Simulation summary

formula, symmetry, system, functional, remark, result
Rh3CuNi4, P4/mmm, -, DFT-r2SCAN, -, lowest optical phonon at the zone centre (negative if imaginary) 76.36 cm⁻¹
ZnTiF6, R-3, -, r2SCAN+D3(BJ), -, lowest optical phonon at the zone centre (negative if imaginary) 119.8 cm⁻¹; mean electronic relative permittivity 2.599; long-wavelength refractive index (mean over directions) 1.612; birefringence (extraordinary less ordinary index) 0.020
TaTiC, Cm, -, DFT-PBEsol, -, lowest optical phonon at the zone centre (negative if imaginary) 92.61 cm⁻¹; electron-phonon coupling constant λ 0.489; electrons' mean free path at 300 K 2.203 nm
Ta2Sn, P63/mmc, -, DFT-HSE06, -, lowest optical phonon at the zone centre (negative if imaginary) -81.73 cm⁻¹
CsGeSe3, P-1, on the lattice of CsSnSe3, DFT-r2SCAN, -, lowest optical phonon at the zone centre (negative if imaginary) 28.52 cm⁻¹; mean electronic relative permittivity 5.240; long-wavelength refractive index (mean over directions) 2.289
HgO, R3m, -, MACE-MPA-0 (machine-learned potential), doubtful: it relaxed to a cell whose proportions differ from the given one's by over 8%, lowest optical phonon at the zone centre (negative if imaginary) 13.28 cm⁻¹
Pb4S2SeTe, "Cm, no. 8", -, DFT-PBEsol, -, lowest optical phonon at the zone centre (negative if imaginary) 16.55 cm⁻¹
Mn2CoZn, "P4mm, no. 99", -, DFT-r2SCAN, -, lowest optical phonon at the zone centre (negative if imaginary) 166.4 cm⁻¹
Hf3TiIr4, "Imm2, no. 44", -0.5% (100) biaxial strain, DFT-r2SCAN, -, lowest optical phonon at the zone centre (negative if imaginary) 56.07 cm⁻¹
K2ThBr6, "P-31m, no. 162", +2% axial strain along [11-20] at fixed cross-section, HSE06+D3(BJ), -, lowest optical phonon at the zone centre (negative if imaginary) -25.99 cm⁻¹
Cu2HgSiS4, Pc, -, DFT-HSE06, -, lowest optical phonon at the zone centre (negative if imaginary) 40.67 cm⁻¹
ZnPd2Cu, "Fm-3m, no. 225", -, CHGNet 0.3.0 (machine-learned potential), -, lowest optical phonon at the zone centre (negative if imaginary) 113.3 cm⁻¹